{"compound": "FeAg3F7", "space_group": "Cmmm", "system": "strained +3.6% in shear between [100] and [001]", "method": "PBEsol+DMFT", "highest long-lived on-site d-electron moment in the paramagnetic (PM) phase [μ_B]": 4.818, "maximum instantaneous local moment of a d shell [μ_B]": 4.835}